DFT results

Crystal  Space group  System  Method  Result
Sc2FeAl4Ga2  I4/mmm  on the lattice of Sc2FeAl4Si2  DFT-r2SCAN  mean distance to the nearest neighbour 2.549 Å; mean distance from the Ga site to its 9 nearest neighbours 2.775 Å
Sr4Te3  R-3m  -2.4% uniaxial strain along [1-100], other dimensions held  DFT-r2SCAN  mean distance to the nearest neighbour 3.300 Å; shortest distance from Sr to its first shell of neighbours 3.294 Å; longest distance from Sr to its first shell of neighbours 3.330 Å